DFT results

Within LAK on r²SCAN geometries, an O atom (bonded to 1 In and 3 Zn; 3.36 Å from the defect) at an O vacancy (charge +2; the missing O was bonded to 2 In and 2 Zn; nearest metals Zn at 2.2 Å, In at 2.4 Å, In at 2.4 Å, Ga at 3.0 Å and Zn at 3.5 Å) in non-crystalline InGaZnO4 (remark: such values missed their lab check; a learned potential made the glass; includes a lasting rearrangement of the glass) is found to have a quadrupole coupling C_Q of ¹⁷O of 3.82 MHz.